Computed values

## triiron boride (space group #62), -1% isotropic strain within the (010) plane
HISS results
density of states N(E) averaged over approximately EF ± 0.4 eV: 0.206 states/eV per atom
spin polarisation near the Fermi level: -15.00 %
max. atomic spin moment ms: 2.958 μB

## TiW2Se6 (space group #187), at the lattice parameters of W2TiS6
r²SCAN+rVV10 results
mean nearest-neighbor separation: 2.499 Å
mean bond length between the Se site and its 3 nearest neighbours: 2.499 Å

## Ga2InSb3N6 (space group #38)
WC results
calculated electronic band gap: 0.00 eV

## InAu5 (space group #123)
DFT-HSE06 results
ΔEf: -0.05 eV per atom